Computed values

Calculations on NaYAsBr in R3m with r2SCAN+rVV10 yield a theoretical min. direct gap of 2.434 eV.
With vdW-DF-cx, we obtain for Al5P3As2 in Imm2 a theoretical min. direct gap of 1.446 eV.